{"compound": "clean Ni(111)", "system": "ordered monolayer of the alcohol C8H18O (R-OH → RO* + ½ H2, R = octyl), 5.5 molecules per nm², 2 per cell", "method": "optB88-vdW on rev-vdW-DF2 geometries", "remark": "not checked against measurements; uncertain by about 0.2 μB", "change in the ferromagnetic slab's spin moment on coating [μB per molecule]": 0.1}